Task: estimate the r2SCAN ΔSCF on r2SCAN+rVV10 geometries result for a C atom (in C10H29N4Ta; bonded to 3 H and N; one of 6 alike) of reacted Ta(NtBu)(NMe2)3 (turned into C10H29N4Ta (with H2 from the slab, on O)) on SiO2(101) (α-cristobalite, single SiOH: 4.9 nm⁻²) (coverage 0.61 × 10¹⁴ cm⁻²) (remark: its lab check passed, but had no case like this; other products may be lower).
Answer: C 1s BE (vs. E_vac of the adsorbate-free surface, one-point calibration to experiment) 291.59 eV

Task: estimate the PBEsol ΔSCF on r2SCAN+rVV10 geometries result for a C atom (bonded to 2 H, N and C, and to Hf of the surface) of intact adsorbed Hf(NEtMe)4 on bare, unpassivated (-111) surface of the monoclinic polymorph of HfO2 (coverage 0.76 × 10¹⁴ cm⁻²) (remark: its lab check passed, but had no case like this).
Answer: C 1s BE (vs. E_vac of the adsorbate-free surface, one-point calibration to experiment) 290.85 eV

Q: What does r2SCAN ΔSCF on r2SCAN+rVV10 geometries give for a C atom (bonded to N and 2 C) of intact adsorbed aniline on bare Ru(0001) (coverage 0.99 per nm²) (remark: its lab check passed, but had no case like this)?
A: The C 1s core-level binding energy (CLBE, Fermi-level reference, aligned to one measured peak) is 285.91 eV.

Task: estimate the PBEsol ΔSCF on r2SCAN+rVV10 geometries result for a C atom (in C2H6N; bonded to 3 H and N; one of 2 alike) of reacted ZrCp(NMe2)3 (split into C9H17N2Zr (on Mo and O) and C2H6N (on Mo)) on (110) surface of molybdenum with a 2×1 superstructure of oxygen in threefold hollows at half-monolayer coverage (coverage 0.89 × 10¹⁴ cm⁻²) (remark: its lab check passed, but had no case like this; other products may be lower).
Answer: C 1s core-level binding energy (CLBE, Fermi-level reference, aligned to one measured peak) 285.23 eV